Calculated properties

| Crystal | Symmetry | Functional | Result |
|---|---|---|---|
| Ba1 N4 Pb2 Sr1 Zn2 | Amm2, #38 | r2SCAN meta-GGA | volume 20 Å³ per atom |
| Au4 Ge1 | I-42m, #121 | DFT (PBEsol) | density of states within about 0.2 eV of the Fermi level 0.126 states/eV per atom |